{"formula": "HfP2S6", "sg": "R3, no. 146", "xc": "r2SCAN, static, by perturbation theory", "largest static nonlinear optical coefficient d for parallel polarisations [pm/V]": 7.44, "powder-averaged static SHG coefficient [pm/V]": 5.14}
{"formula": "HgLiPS4", "sg": "I-4, no. 82", "xc": "r2SCAN, static, by perturbation theory", "largest static nonlinear optical coefficient d for parallel polarisations [pm/V]": 43.09, "powder-averaged static SHG coefficient [pm/V]": 31.54}
{"formula": "P2PbS6", "sg": "Fdd2, no. 43", "xc": "r2SCAN, static, by perturbation theory", "largest static nonlinear optical coefficient d for parallel polarisations [pm/V]": 38.10, "powder-averaged static SHG coefficient [pm/V]": 24.03}
{"formula": "Br3Cl4Nb3Po", "sg": "P3m1, no. 156", "xc": "r2SCAN, static, by perturbation theory", "largest static nonlinear optical coefficient d for parallel polarisations [pm/V]": 198.78, "powder-averaged static SHG coefficient [pm/V]": 81.55}